Computed values

Q: What does HSE06 give for Va_In–H_i in monoclinic InGaZnO4 (space group P2/m) (with an ordered cation distribution, In sublattice site surrounded by 6 O at 2.19 Å on average, net spin moment 2 μB when the charge is +2 and 1 μB when it is +1) (remark: the same atoms are lower as another defect; one vibration describes it poorly; such values missed their lab check)?
A: The effective vibrational quantum ħΩ at charge +2 along the generalized coordinate Q between charge states +2 and +1 is 15 meV, the Huang–Rhys factor for lattice relaxation after the charge-state change +2 → +1, evaluated in charge state +1 is 74 and the effective vibrational quantum ħΩ at charge +1 along the generalized coordinate Q between charge states +2 and +1 is 25 meV.

Q: What does r2SCAN give for a Ga atom (with a share of the trapped electrons; neighbours O at 1.84, 1.88 and 1.89 Å; nearest metal In at 2.63 Å; 4.05 Å from the defect) at interstitial H (charge -1; as a hydroxyl; nearest metals Zn at 2.3 Å, Zn at 2.4 Å, Ga at 2.5 Å, Ga at 2.6 Å and Zn at 2.7 Å) in non-crystalline In–Ga–Zn oxide with [In]:[Ga]:[Zn] = 2:3:1 (remark: such values missed their lab check; a learned potential made the glass; metals trap two of the electrons, and in HSE06 such forms are almost never as stable as charge +1)?
A: The ⁷¹Ga C_Q is -16.7 MHz and the EFG tensor asymmetry is 0.26.